non-crystalline SiO2 with 4.1 surface OH groups per square nanometer, reaction MoF6 → MoF5* + F* at a full inhibitor layer of (dimethylamino)trimethylsilane (bound by SiMe3(NMe2) + H* → SiC3H9* + C2H7N; 2.8 per nm²), 10 Pa gas pressure, 1.45 nm² cell
functional: transition-state theory on HSE06-D3(BJ)//r2SCAN+rVV10
remark: not checked against measurements; from a constrained structure, not a true saddle; includes a rearrangement of the surface; one patch of a glass that a learned potential made; the product can fall back, so it assumes a further step that takes 1 s; the slab has a lower form; with estimated vibrations
log10 of the net turnover frequency in s⁻¹ at 250 °C, neglecting competing reactions: -16.6
log10 of the net turnover frequency in s⁻¹ at 400 °C, neglecting competing reactions: -15.6
log10 of the net turnover frequency in s⁻¹ at 550 °C, neglecting competing reactions: -15.0